Simulation summary

gas-phase reaction YCp3(OH2) → YCp3 + H2O; CCSD(T)//PBE0-D3(BJ) (remark: not checked against measurements); bond dissociation enthalpy (BDE) at 298 K 50.1 kJ/mol
elementary step TaF5* + SiH3* → TaF4* + SiH3F* on Si-terminated TaSi2(10-12); rev-vdW-DF2 (remark: this method puts whole depositions too far uphill); reaction energy for separately adsorbed reactants and products -0.38 eV